Calculated properties

- c-In<sub>2</sub>O<sub>3</sub>, substitutional Ir impurity at the In site (Ir<sub>In</sub>), at the In site with 6 O neighbors (average distance 2.18 Å), spin moment 2 μB in the +2 charge state and 1 μB in the +1 charge state: DFT-r2SCAN (remark: this method missed its lab check) transition level above valence band (+2/+1) 0.68 eV, transition level below conduction band (+2/+1) 0.99 eV
- cubic Y2O3 (space group Ia-3), Ag migration by the interstitial mechanism, path: the lowest for long-range travel, charge +1: DFT-r2SCAN (remark: a rival form or path lies close; not checked against measurements) migration barrier at a hydrostatic volume change of -1.5% 0.540 eV, migration barrier at a hydrostatic volume change of +1.5% 0.495 eV, migration barrier at -2% biaxial strain in the (001) plane in the most favourable orientation 0.443 eV, migration barrier at +2% biaxial strain in the (001) plane in the most favourable orientation 0.367 eV, migration barrier at -1% strain under uniaxial stress along [110] in the most favourable orientation 0.475 eV, migration barrier at +1% strain under uniaxial stress along [110] in the most favourable orientation 0.460 eV
- splitting of surface-bound SiH<sub>2</sub>Cl<sub>2</sub> into adsorbed SiHCl<sub>2</sub> and one hydrogen adatom on the silicon-terminated (10-12) face of TaSi<sub>2</sub> precovered with 17.7 tantalum atoms per square nanometer, surface cell area 1.53 nm²: r2SCAN+rVV10//rev-vdW-DF2 (remark: the same calculation in rev-vdW-DF2 missed its lab check on clean surfaces' barriers; the layer has a lower arrangement that the search missed; the barrier may be far too high, as the path may not begin at the reactant's lowest pose; the saddle is mainly another motion than the bond's breaking; further bonds break past the saddle) energy of the transition state relative to the gas-phase reactant -1.12 eV
- a single Hf adatom on Mo(211): DFT-PBEsol (remark: the same calculation in r2SCAN+rVV10 missed its lab check on barriers) hopping diffusion barrier in the easiest direction 0.438 eV, hopping diffusion barrier in the second easiest direction 2.577 eV, barrier for exchange with a surface atom 1.507 eV
- m-HfO<sub>2</sub>, Ta interstitial (Ta<sub>i</sub>), most stable configuration of each charge state: DFT-HSE06 (remark: not checked against measurements) change in formation energy at a hydrostatic volume change of -1.5% (charge +1, Fermi level at the valence band top) 265 meV, change in formation energy at a hydrostatic volume change of +1.5% (charge +1, Fermi level at the valence band top) -269 meV, change in formation energy at -2% biaxial strain in the (001) plane (charge +1, Fermi level at the valence band top) 372 meV, change in formation energy at +2% biaxial strain in the (001) plane (charge +1, Fermi level at the valence band top) -386 meV, change in formation energy at -1% strain under uniaxial stress along [100] (charge +1, Fermi level at the valence band top) 51 meV, change in formation energy at +1% strain under uniaxial stress along [100] (charge +1, Fermi level at the valence band top) -50 meV
- baddeleyite (ZrO<sub>2</sub>), H–Nb complex (H<sub>i</sub>–Nb<sub>Zr</sub>), q = +1, point group C1: DFT-r2SCAN bond length H-O (at the defect) 0.979 Å, distance H···O (to the nearest acceptor that the defect's H faces) 1.948 Å, net spin moment 1 μB
- amorphous In-Ga oxide (In:Ga = 1:2), In atom (neighbours O at 2.09, 2.11, 2.16, 2.18, 2.22 and 2.29 Å; nearest metal Ga at 2.88 Å; 4.66 Å from the defect) at an O vacancy with one H 2.5 Å away (charge 0; as H on metal; the missing O was bonded to 1 In and 3 Ga; the metals nearest to the vacant site are Ga at 1.8 Å, Ga at 2.0 Å, Ga at 2.3 Å, In at 2.6 Å and Ga at 3.2 Å): LAK on r2SCAN geometries (remark: not checked against measurements; a learned potential made the glass; the isotropic part lacks core polarization; this form is never the stable one in HSE06) isotropic ¹¹⁵In hyperfine coupling 51.5 MHz, principal ¹¹⁵In hyperfine value (smallest in size) 50.3 MHz, principal ¹¹⁵In hyperfine value (middle in size) 50.5 MHz, principal ¹¹⁵In hyperfine value (largest in size) 53.8 MHz
- single interstitial Ir atom in a-La<sub>2</sub>O<sub>3</sub>, charge q = +2, E<sub>F</sub> − E<sub>VBM</sub> = E<sub>g</sub>/2, mean of the per-cell minimum-energy sites: HSE06 on r2SCAN geometries (remark: not checked against measurements; a learned potential made the glass; the glass settled further in some cells) solution energy (against a free Ir atom) -5.37 eV
- pristine (100) face of TiN, ordered monolayer of the alcohol C18H38O (R-OH → RO* + ½ H2, R = octadecyl), coverage 3.74 molecules nm⁻², 1 per surface cell: BEEF-vdW on rev-vdW-DF2 geometries (remark: this kind of calculation missed its lab check; such changes were mostly too negative) change in work function on coating 0.11 eV
- gaseous Si(NMe2)(OMe)2, name: (dimethylamido)dimethoxosilicon: binary-encounter-Bethe (BEB) theory on G0W0 levels//ωB97X-D3(BJ) (remark: not checked against measurements) total electron-impact ionization cross section at 8 eV 0.0622 Å², total electron-impact ionization cross section at 10 eV 0.440 Å², total electron-impact ionization cross section at 12 eV 1.12 Å², total electron-impact ionization cross section at 15 eV 2.93 Å², total electron-impact ionization cross section at 20 eV 7.38 Å², total electron-impact ionization cross section at 30 eV 14.1 Å²
- Pd<sub>2</sub>Si (space group No. 189), substitutional Zn impurity at the Pd site (Zn<sub>Pd</sub>), most favorable crystallographically distinct site, rich conditions limited only by the pure elements or spontaneous vacancies, no other intermetallics or compounds included: optB86b-vdW on r2SCAN geometries (remark: not checked against measurements) solution energy (Pd-rich, Zn from bulk Zn) 0.77 eV, solution energy (Si-rich, Zn from bulk Zn) -0.24 eV
- amorphous In-Zn-O with In:Zn = 1:5, O atom (bonded to 1 In and 3 Zn at 1.95 to 2.11 Å), melt-quench model no. 6, without defects: HSE06 on r2SCAN geometries (remark: such values missed their lab check; a learned potential made the glass) quadrupole coupling C_Q of ¹⁷O -2.87 MHz
- A-type La<sub>2</sub>O<sub>3</sub>, vacancy–F complex (Va<sub>O</sub>–F<sub>O</sub>), charge -2, spin 3/2, on the O site with 6 La at a mean 2.73 Å and the O site with 4 La at a mean 2.39 Å, about Cs symmetry, nucleus: La with 6 O at 2.41 to 2.86 Å, 3.69 Å from the atom with the most spin: DFT-HSE06 (remark: hardly checked against measurements for such a metal; the ground state is unsure; the orbital term is left out, and may be large; the isotropic part lacks core polarization) isotropic ¹³⁹La hyperfine coupling a -19.4 MHz, axial ¹³⁹La hyperfine coupling b (A∥ = a + 2b) 0.76 MHz
- Pca2₁ ZrO<sub>2</sub> with Y on 6.25% and Nb on 6.25% of the cation sites, ε = +2% (biaxial), (001) film, Zr<sub>28</sub>Y<sub>2</sub>Nb<sub>2</sub>O<sub>64</sub> SQS supercell, uniform P reversal, oxygen moving across the cation planes via a Pbcm structure: DFT-PBEsol (remark: the same calculation in r2SCAN+rVV10 missed its lab check; real films switch at far lower fields) intrinsic coercive field from the path's steepest slope (forward) 14.1 MV/cm, intrinsic coercive field from the path's steepest slope (backward) 14.1 MV/cm
- (10-10) face of AlN, otherwise bare, reaction Zn(C2H5)2(g) + NH2* → NH(ZnC2H5)* + C2H6(g) (exchange with a surface group; the two bonds swap partners) at a surface Al atom, H on an adjacent N atom, 1.23 nm² surface cell: rev-vdW-DF2//r2SCAN+rVV10 (remark: not checked against measurements) reaction energy (from the separated reactants to the separated products) -1.59 eV, reaction energy (from the separated reactants to the adsorbed products, before desorption) -2.01 eV, desorption energy of the gaseous product 0.42 eV
- β-ZrF<sub>4</sub>(100) plus one ZrF<sub>4</sub> formula unit, ligand transfer F* + SOCl2 → Cl* + SOFCl, which hands Cl to the added Zr atom (originally bonded to 6 F), 1.54 nm² surface cell: rev-vdW-DF2//r2SCAN+rVV10 (remark: r2SCAN+rVV10 missed its lab check on barriers; a higher saddle may lie on the way; the barrier may be largely the molecule's release from another site) activation barrier (from the adsorbed state) 1.05 eV, transition-state energy (relative to the separated reactants) 0.36 eV, reverse barrier (from the adsorbed products) 0.34 eV, overall barrier (largest rise from any state to a later one, desorption included) 1.05 eV
- ZnSe, substitutional P impurity at the Se site (P<sub>Se</sub>), charge state -1, free-carrier scattering neglected, defect concentration 1 × 10²⁰ cm⁻³: r2SCAN + T-matrix and Boltzmann transport (remark: this method missed its lab check on dopants that give free carriers; the defect's scattering is probably a little low) mean phonon-defect scattering rate (0.5 THz) 0.011 ns⁻¹, mean phonon-defect scattering rate (1 THz) 0.23 ns⁻¹, mean phonon-defect scattering rate (1.5 THz) 1.8 ns⁻¹, mean phonon-defect scattering rate (2 THz) 16 ns⁻¹, mean phonon-defect scattering rate (3 THz) 53 ns⁻¹
- Si on C's site near the interface of SiO2 on the polar faces of 4H-SiC (model 3), 0.5 Å into the 4H-SiC from interface 2, the C face, (000-1), of 4H-SiC against SiO2, at a site bonded to 4 Si, Fermi level at the VBM of 4H-SiC, against Si and graphite: HISS (remark: one site in one model; includes a wider rearrangement of the stack; not converged with the cell's size; not checked against measurements) formation energy (charge +1) 2.59 eV, formation energy (charge 0) 3.39 eV
- galena (PbS), substitutional N impurity at the S site (N<sub>S</sub>): r2SCAN+rVV10 Bader charge of the N atom (defect charge -1) -1.39 e
- β-Si<sub>3</sub>N<sub>4</sub>(0001) covered with NH<sub>2</sub> (6.0 nm⁻²) and NH (6.0 nm⁻²), band of the symmetric N-H stretch of weakly hydrogen-bonded NH2 bonded to Si (7 modes per cell) at the reacting site before the step N-H* + HfI4 → N-HfI3* + HI, cell area 1.5 nm²: DFT-PBEsol mean length of the stretching bonds 1.023 Å
- gaseous ZnEtI, name: ethyliodozinc: G0W0@ωB97X-D3(BJ)//ωB97X-D3(BJ) binding energy of occupied level 1 (counted from the highest, with levels of like energy grouped) 9.7 eV
- uncovered (111) face of rhodium, band of the bend of CH bonded to two C and Ru (the 5th highest in wavenumber of 6 such; 2 modes per cell) at the reacting site after the step RuCp2 → Ru(C5H5)* + C5H5*, cell area 1.0 nm²: r2SCAN+rVV10 (remark: not checked against measurements; the product may have lower forms) infrared intensity (per cell, field normal to the surface) 0.4 km/mol
- N on Si's site near the interface of SiO2 on Si(001), 2.9 Å into the Si from interface 2, at a site bonded to 4 Si, Fermi level at the VBM of Si, against N2 molecules and Si: HISS (remark: one site in one model; not checked against measurements) formation energy (charge +1) 1.46 eV, formation energy (charge 0) 1.69 eV, formation energy (charge -1) 2.88 eV
- glassy Al<sub>2</sub>SiO<sub>5</sub>, reaction Al-O + HCl → Al-Cl + H-O of one molecule with one Al-O bond, barrier top at a typical 1.75 Å bond, attacked Al 4-fold coordinated by O, leaving O bound to 1 Si and 2 Al at 116° and 150° to the bond: r2SCAN+rVV10 (remark: a learned potential made the glass; the attacked bond doesn't fully break; a higher saddle may lie on the way) Bader charge of the attacked Al 2.48 e, Bader charge of the leaving O -1.63 e, Bader charge of the molecule's Cl -0.61 e, Bader charge of the transferred H 0.47 e